First-principles data

With PBE, we obtain for Mn4Ta4Si7 (I4/mmm, #139) an energy of formation of -0.52 eV/atom.
Calculations on K2NbBiO6 (R3, #146) with HSE06@PBE yield a calculated smallest direct gap of 2.685 eV.
Calculations on GaSbI (P-3m1) (on the lattice of GaBiI) with PBE+D3(BJ) (remark: doubtful) yield a density of states within about 0.2 eV of the Fermi level of 0.402 states/eV per atom.
Calculations on SrAl2ZrO6 (P4/mmm, #123) with rigid-ion Morse (force field) yield a bulk modulus of 206 GPa.
Calculations on ordered Ge0.25Si0.75 (P-4m2, #115) (keeping the SnSi3 lattice) with PBEsol yield a mean distance to the nearest neighbour of 2.462 Å and a mean distance from the Ge site to its 4 nearest neighbours of 2.489 Å.
With r2SCAN, we obtain for SrGa2 (P6/mmm, #191) (uniaxial [1-100] strain of -3%) a lattice constant a of 4.218 Å, a lattice constant c of 4.804 Å, a density of 5.003 g/cm³, a mean distance to the nearest neighbour of 2.755 Å, a shortest distance from Ga to its first shell of neighbours of 2.434 Å and a longest distance from Ga to its first shell of neighbours of 2.470 Å. In the lab, unstrained SrGa2 (AlB2 type, P6/mmm) shows a = 4.344, c = 4.732 Å.
Calculations on Fe3CoPt4Ag4 (Pmm2, #25) (keeping the Fe3CoPt4Ni4 lattice) with PBE yield a density of states within about 0.4 eV of the Fermi level of 0.824 states/eV per atom, a spin polarisation near the Fermi level of -58.33 % and a largest spin moment on one atom of 2.918 μB.
Calculations on Ga4Al4N7P (Cm, #8) (+2.4% (010) biaxial strain, out-of-plane dimension fixed) with PBEsol yield an energy relative to the unstrained cell of 16.35 meV/atom and a mean in-plane stress, positive in tension of 8.896 GPa.
Calculations on LuBiTi2O6 (P4/mmm, #123) (at p = 2 GPa) with PET-OMat-S (machine-learned potential) yield a volume of 12.0 Å³/atom.
With PBE+D3(BJ), we obtain for CsSnBr2I (Amm2) (+1% uniaxial strain along [001]) a volume of 42.8 Å³/atom.
Calculations on FeCoGa2 (P4/mmm, #123) (uniaxial [110] strain of -1.2%) with PBEsol yield a mean transverse strain of 0.346 %.
With CHGNet 0.3.0 (machine-learned potential), we obtain for RhCo (R-3m) (-1% uniaxial strain along [1-100]) a volume of 12.7 Å³/atom.